DFT results

BaPbHfZrO6 in #47 | r2SCAN meta-GGA | longest distance from Pb to its first shell of neighbours 2.948 Å
LuCu4Al8 in #139 | RPBE (remark: doubtful: it includes the strain energy of another functional's geometry) | formation energy -0.26 eV per atom
WSnSeTe3 in #156 | vdW-DF | density of states within about 0.2 eV of the Fermi level 0.335 states/eV per atom
Hg2SSe in #38 | r2SCAN+SOC | density of states within about 0.2 eV of the Fermi level 0.349 states/eV per atom | mean Fermi velocity 5.477 10⁵ m/s
TiCo6Ge6 in #191, -3% (0001) biaxial strain | DFT (PBEsol) | lattice constant a 4.812 Å | lattice constant c 7.776 Å | density 8.915 g/cm³ | mean distance to the nearest neighbour 2.417 Å | shortest distance from Co to its first shell of neighbours 2.379 Å | longest distance from Co to its first shell of neighbours 2.496 Å
BaI2 in P-62m | DFT-LDA | calculated smallest direct gap 2.878 eV
Pb2ScNbO6 in #123 | DFT (PBE) (remark: doubtful) | mean electron effective mass 0.45 electron masses
MgZnO2 in #166 | RPBE | energy relative to the Pmc21 structure -2.66 meV/atom
NbTiSi2 in #187 | PET-MAD-S 1.6 (machine-learned potential) (remark: without LO-TO splitting) | highest zone-center phonon frequency 416 cm⁻¹
Mo3NbS8 in #187 | DFT (PBEsol) (remark: doubtful: it includes the strain energy of another functional's geometry) | formation energy -1.01 eV per atom
Sb3AlPAs3 in #6 | DFT (PBE) | volume 25.3 Å³ per atom
Cd3Hg2Zn2Te7 in #160 | PW91 | volume 33.7 Å³ per atom
Ti3Co3Ge2Si in #174 | PET-OMat-S (machine-learned potential) | volume 13.5 Å³ per atom
Sr3AlAs3 in #64, uniaxially strained by -4.5% along [100], zero transverse strain | HSE06@PBE | calculated smallest direct gap 1.627 eV
BaCa2Sb2 in P-3m1, on the lattice of BaCa2Bi2 | DFT-LDA | mean distance to the nearest neighbour 3.222 Å | mean distance from the Sb site to its 7 nearest neighbours 3.348 Å
HfTi4N5 in I4/m, +2% uniaxial strain along [001] | r2SCAN meta-GGA | density of states within about 0.2 eV of the Fermi level 0.419 states/eV per atom | energy relative to the unstrained cell 6.253 meV/atom | uniaxial stress, positive in tension 10.21 GPa